First-principles data

| compound | symmetry | method | mean distance between the tantalum site and the 6 closest atoms [Å] |
|---|---|---|---|
| Na2Li2TaO4 | No. 12 | r2SCAN meta-GGA | 2.050 |
| TaB2F8 | C2/m | r2SCAN+D3(BJ) | 2.206 |